DFT results

barium gallate [Ama2, #40], neutral Ga vacancy, 42-atom supercell
functional: HSE06
computed widest DOS gap near the Fermi level E_F: 2.038 eV
computed occupied-unoccupied gap: 1.799 eV
total magnetic moment per cell: 1 Bohr magnetons
highest spin moment of any atom: 0.782 Bohr magnetons